Simulation summary

Task: estimate the DD-r2SCANH with spin-orbit coupling result for monoclinic Ga1 K3 Te3 (space group P2₁/c).
Answer: excess of the least direct gap over the band gap by DD-r2SCANH 0.05 eV

Task: estimate the DD-r2SCANH with spin-orbit coupling result for hexagonal H7 Mg3 Re1 (space group P6₃/mmc).
Answer: excess of the least direct gap over the band gap by DD-r2SCANH 0.05 eV